When the reaction Co(tmeda)Cl2* + Al(N(CH3)2)2* → Co(tmeda)Cl* + Al(N(CH3)2)2Cl* on Al/Co-terminated CoAl(110) (tmeda: tetramethylethylenediamine) is calculated with optB88-vdW//rev-vdW-DF2 (remark: the same calculation in rev-vdW-DF2 missed its lab check; close to its periodic image, so may depend on the cell's size; only an estimate, as no saddle converged), the activation energy relative to the separately adsorbed reactants is 0.59 eV.
When the recoil ejection of H from the surface of Si(100)-(2×1), with one NH2 and one H on each dimer, and every NH2 on the same side of the row (kick along the outward normal to the H atom, which has 1 H-N bond to the surface and is outermost, 1.18 nm² cell at 0 K) is calculated with RPBE on r²SCAN geometries (remark: the same calculation in r2SCAN missed its lab check on differences between elements' cohesive energies), the single-point removal energy of neutral H with no geometry optimization is 4.46 eV.
When an O vacancy near the interface of a-HfO2 on ML WS2 (6.1 Å into the amorphous HfO2 from interface 1, total charge +1, reaction: H in the O vacancy → the vacancy + H on a nearby anion) is calculated with HISS + transition-state theory with a kT/h prefactor (remark: one path at one site in one model; not checked against measurements), the log10 kf (kf in s⁻¹, ZPE-corrected) at 125 °C is -25.1, the log10 kf (kf in s⁻¹, ZPE-corrected) at 400 °C is -9.4, the log10 of the ZPE-corrected reverse rate constant in s⁻¹ at 125 °C is 10.0 and the log10 of the ZPE-corrected reverse rate constant in s⁻¹ at 400 °C is 11.4.
We ran r²SCAN+rVV10 on a surface N atom (bonded to 2 Si, and to F of the adsorbate; 2.8 Å below the adsorbate-free surface's top heavy atom) beside reacted F2 (split into F (on N) and F (on Si)) on β-Si3N4(0001) with 6.0 F and 6.0 NH per nm² (coverage 0.67 × 10¹⁴ cm⁻²) (remark: other products may be lower) and found that its shortest N-Si bond distance is 1.77 angstrom, its d_max(N–Si) is 1.78 angstrom and its r(N_surf–F_ads) is 1.50 angstrom.
We ran harmonic transition-state theory on rev-vdW-DF2 on the reaction between surface-bound Ta(CH3)(NH2)Cl2 and one hydrogen adatom to give Ta(NH2)Cl2 and CH4, both adsorbed, on the N-terminated (10-11) face of epsilon-phase TaN (remark: this method missed its lab check on barriers; a lower path, on which other bonds change too, may exist; a much lower path may exist) and found that its log10 of the forward reaction rate per site in s⁻¹ at unit coverages and 200 °C is -5.5, its log10 of the forward reaction rate per site in s⁻¹ at unit coverages and 300 °C is -2.1, its log10 of the forward reaction rate per site in s⁻¹ at unit coverages and 400 °C is 0.3 and its log10 kb (s⁻¹ per site, unit coverages) at 300 °C is 1.0.
We ran r²SCAN+rVV10 on the reaction Pd(CO)* + 2 Cl* → Pd vacancy + PdCl2(CO)(g) at a top Pd atom (originally bonded to 4 Cl) on (110) face of alpha-PdCl2 (in-plane supercell area: 1.55 nm2) (remark: not checked against measurements) and found that its etch product desorption energy is 3.63 eV.
When an O vacancy in amorphous In-Ga-Zn oxide (In:Ga:Zn = 3:1:1) (168-atom sample no. 4) is calculated with r2SCAN (remark: a learned potential made the glass; not checked against measurements), the mean energy over all O sites relative to the most stable form found, charge +2, each only locally relaxed is 1.50 eV and the site-to-site standard deviation of the energy across all O sites, charge state +2, local relaxation only is 0.62 eV.
When an O atom (of a hydroxyl; neighbours In at 2.20 Å (which has 4 O), In at 2.38 Å (6 O), In at 2.50 Å (5 O); H at 0.982 Å; 0.98 Å from the defect) at interstitial H (charge -1; as a hydroxyl; nearest metals Ga at 2.4 Å, In at 2.6 Å, In at 2.8 Å, Ga at 2.8 Å and In at 2.8 Å) in InGaZnO4 (amorphous, low density, 5.53 g/cm³) is calculated with HSE06 ΔSCF on r²SCAN geometries (remark: a learned potential made the glass; the structure isn't a minimum in HSE06; metals trap two of the electrons, and in HSE06 such forms are almost never as stable as charge +1; includes a lasting rearrangement of the glass; without the cell's charged background, about 0.2 eV higher per unit of positive charge), the O 1s chemical shift in binding energy, referenced to the average of all O sites in the defect-free film is 0.53 eV.